Computed values

At the ωB97X-D3(BJ) level, the post-reaction complex of the ligand exchange RhH2Cl + AlH3 → RhH3 + AlH2Cl in the gas phase (spin multiplicity 1) shows a Rh-Cl distance (bond that the reaction breaks) of 3.82 Å, a Rh-Cl Mayer bond order (bond that the reaction breaks) of 0.02, a Al-H distance (bond that the reaction breaks) of 2.14 Å, a Al-H Mayer bond order (bond that the reaction breaks) of 0.15, a Rh-H distance (bond that the reaction forms) of 1.52 Å and a Rh-H Mayer bond order (bond that the reaction forms) of 0.81.
According to ωB97X-D3(BJ), the prereaction complex for the ligand exchange RhCl3(g) + SiH(CH3)3(g) → RhHCl2(g) + SiCl(CH3)3(g) (spin multiplicity 1) has a Rh-Cl distance (bond that the reaction breaks) of 2.29 Å, a Rh-Cl Mayer bond order (bond that the reaction breaks) of 0.90, a Si-H distance (bond that the reaction breaks) of 1.84 Å, a Si-H Mayer bond order (bond that the reaction breaks) of 0.27, a Rh-H distance (bond that the reaction forms) of 1.53 Å and a Rh-H Mayer bond order (bond that the reaction forms) of 0.65.
According to ωB97X-D3(BJ), Rh(hfac)(CO)2 + AlCl3 → RhCl(CO)2 + Al(hfac)Cl2 (gas phase) (hfac: hexafluoroacetylacetonate) has a Rh-Cl distance (new bond in the first product) of 2.24 Å, a Rh-Cl Mayer bond order (new bond in the first product) of 0.84, a Hirshfeld charge on the Rh in the first product of 0.27 e, a Al-O distance (new bond in the second product) of 1.83 Å, a Al-O Mayer bond order (new bond in the second product) of 1.45 and a Hirshfeld charge on the Al in the second product of 0.49 e.